Simulation summary

| Formula | Symmetry | Theory | Result |
|---|---|---|---|
| ScPd14In | P4/mmm | r2SCAN | reflectance at 450 nm 58 %; reflectance at 550 nm 60 %; reflectance at 633 nm 65 %; reflectance at 650 nm 66 % |
| Ir5NiS8 | F-43m | r2SCAN | DOS at EF 0.55 per eV per atom |
| AgGa3Al12 | P4/mmm | r2SCAN | Al 3p PDOS per atom integrated over occupied states 2.0; EF-referenced center of mass of the occupied Al 3p partial DOS -4.44 eV |
| MnTa2Si3 | P63/mmc | r2SCAN | incompressibility 228 GPa |
| Ba4AsSBr2 | P2/m | r²SCAN+rVV10 | CIE 1976 lightness 46; colour parameter a* -6; CIELAB yellow-blue coordinate b* -1; C*ab 6 |
| Sn3Sb2As | I4/mmm | r²SCAN+rVV10 | EFG tensor eigenvalue Vzz for Sb -0.69 ×10²¹ V/m²; EFG asymmetry parameter η at the Sb site 0.00; magnitude of e²qQ/h at the Sb site 9.02 MHz; highest Sb NQR frequency 2.71 MHz; EFG tensor eigenvalue Vzz for As 2.86 ×10²¹ V/m²; EFG asymmetry parameter η at the As site 0.00 |
| Mn2CdTl3Cl9 | P-3m1 | r²SCAN+U+rVV10 | energy separation to the next valence band of the same spin 0.00 eV |
| ScPt2In7 | I4/mmm | r2SCAN | bare Drude plasma energy 5.09 eV; minimum unscreened plasma energy over polarizations 4.22 eV; energy of the lowest-lying plasmon 12.48 eV; quasi-static Q_LSPR (−ε1/ε2) at 633 nm 0.05; solar absorptivity of the opaque material 36 %; visible light transmittance of a 10 nm film 18 % |
| KTlCu2Br4 | I222 | r²SCAN+rVV10 | minimum copper–bromine bond distance d_min 2.26 Å; minimum potassium–bromine bond distance d_min 3.26 Å; minimum thallium–bromine bond distance d_min 3.30 Å |
| Zn7Pt3 | C2/m | r2SCAN | 400–700 nm absorption cross section per volume of a sphere in water in the small-particle limit 23 μm²/μm³; 700–1350 nm absorption cross section per volume of a sphere in water in the small-particle limit 2.8 μm²/μm³ |
| TiZr4Sc3 | Pmm2 | r2SCAN | mean atomic volume 23 Å³ per atom |
| AuNiY3 | C2/m | r2SCAN | density of states at the Fermi level with spin-orbit coupling 0.94 per eV per atom |